Task: estimate the DFT (LDA) result for Pt<sub>2</sub>Zr<sub>2</sub>GeC in No. 160 (remark: doubtful: it includes the strain energy of another functional's geometry).
Answer: formation energy per atom -0.23 eV atom⁻¹